Simulation summary

HSE06 ΔSCF on r2SCAN geometries predicts that a Hf–H defect pair (Hf_{Y}–H_{i}) in cubic Y2O3 (charge 0, on the Y site with 6 O at 2.28 Å, atom: Y with 6 O at 2.23 to 2.43 Å and 1 H at 2.28 Å, 2.3 Å from the defect) (remark: such values missed their lab check, which had only other elements) has an Y 3d binding energy shift with respect to the corresponding site in the pristine bulk of 0.04 eV and an Y 3d core-level binding energy shift relative to the average over Y sites in the perfect crystal of 0.01 eV. r2SCAN ΔSCF gives Y on Sn's site next to interstitial H in alpha-SnO (P4/nmm) (charge 0, atom: Y with 1 H at 2.06 Å and 4 O at 2.22 to 2.23 Å, part of the defect) (remark: such values missed their lab check, which had only other elements; less sure, as charge may have moved towards the hole) a ΔE_B(Y 3d) relative to Y_Sn (q = +1) of -0.82 eV and a core-hole screening contribution to the Y 3d binding-energy shift with respect to substitutional Y_Sn with charge +1 of 0.11 eV.